First-principles data

* Ti2MoC3 [Pnma]: HSEsol calculated band gap 0.00 eV
* RhSn2(101) surface [I4/mcm], 6.4 Å thick: HISS density of states within about 0.2 eV of the Fermi level 0.295 states/eV per atom
* C15 NbCr2 [Fd-3m], Si substituting for Cr, 1 in 16: OFR2 density of states within about 0.4 eV of the Fermi level 0.960 states/eV per atom
* ZrP2O6F2, neutral missing F atom (v_F) in a sheet, pure-element reservoirs, 33-atom supercell: SevenNet-l3i5 (machine-learned potential) formation energy 4.99 eV
* MgPbBr4 [P2/m], two-dimensional (2D) nanosheet, number of layers: 1: r2SCAN+D3(BJ) ionization potential 6.90 eV
* TiPdGe(11-20) surface [P6_3mc], 4.2 Å thick: TM (remark: doubtful: it includes the strain energy of another functional's geometry) surface energy 1.74 J/m²
* Ta6CoSn2 [P31m], Pb substituting for Sn, 1 in 6: DFT (r2SCAN) substitution energy 1.12 eV
* CaGe2O5 [Pbam], Au substituting for Ge (6-fold site), 1 in 8: DFT (LDA) (remark: doubtful: the moment doesn't fit the electron count, so bands are partly filled on this k-mesh) calculated widest gap near the Fermi level 0.905 eV, calculated gap between filled and empty levels 0.000 eV
* TiTaW2Co12 [Amm2], Zr-on-W substitution (Zr_W) (site 1 of 2), site fraction 1/4: DFT (r2SCAN) substitution energy -0.39 eV
* Ba2Sr2PBr5 [Immm]: DFT (r2SCAN) formation energy -2.31 eV per atom
* CuS2C2O6F6 [P-1], two-dimensional (2D) nanosheet, 2 ML: r2SCAN+D3(BJ) ionization potential 6.91 eV
* ReCl2Br2 [Immm], Se substituting for Cl, 1 in 12: TASK net spin moment of the cell 1.001 μB, largest spin moment on one atom 1.865 μB
* ZrSnS2Se2 [P-3m1], Sb substituting for Sn, 1 in 4: HSE06+D3(BJ) (remark: doubtful: it includes the strain energy of another functional's geometry) substitution energy 1.32 eV
* ScZrGa4 [Imm2]: DFT (r2SCAN) formation energy -0.64 eV per atom
* Cu2Ge(100) surface [P4/nmm], 9.2 Å thick: DFT-PBEsol surface energy 1.31 J/m²
* NbW4Mo [Cmm2], (100) surface, 9.5 Å film: r2SCAN+SOC (remark: doubtful: it includes the strain energy of another functional's geometry) surface energy 3.90 J/m²